crystal  space group  system  functional  lattice strain perpendicular to the (001) planes [%]
Nb-Mo-Pd compound NbMoPd  P4/nmm, tetragonal  -1% biaxial strain in the (001) plane  r2SCAN meta-GGA  1.125
chalcopyrite-type zinc germanium diphosphide  -  -1.5% biaxial strain in the (001) plane  r2SCAN meta-GGA  1.306
Ag2CdGeS4  I-4  +1.5% biaxial strain in the (001) plane  HSE06 hybrid DFT  -2.138
In<sub>4</sub>As<sub>2</sub>PSb  I-4, tetragonal  -1% biaxial strain in the (001) plane  r2SCAN meta-GGA  1.071
Co6Zn3Si2Ge  Cmmm  -2% biaxial strain in the (001) plane  r2SCAN meta-GGA  3.709
KAuC<sub>2</sub> (potassium gold carbide)  P4<sub>2</sub>/mmc, tetragonal  -2.4% biaxial strain in the (001) plane  r2SCAN meta-GGA  1.746
copper aluminum selenide  P4<sub>2</sub>/m, tetragonal  +2.25% biaxial strain in the (001) plane  HSE06 hybrid DFT  -0.153
TaPd  P4/nmm  +3% biaxial strain in the (001) plane  r2SCAN meta-GGA  -3.036
ScGaAl<sub>2</sub>N<sub>4</sub> (scandium gallium aluminum nitride)  P-42m, tetragonal  +1% biaxial strain in the (001) plane  r2SCAN meta-GGA  -1.226
ordered In0.25Ga0.25Al0.5N  I-4  biaxial ε∥ = +3%, (001) plane  r2SCAN meta-GGA  -3.634
MgCdSe<sub>2</sub> (magnesium cadmium selenide)  P-4m2, tetragonal  -2.4% biaxial strain in the (001) plane  r2SCAN meta-GGA  3.369
kesterite copper zinc tin selenide  -  -2% biaxial strain in the (001) plane  r2SCAN meta-GGA  2.432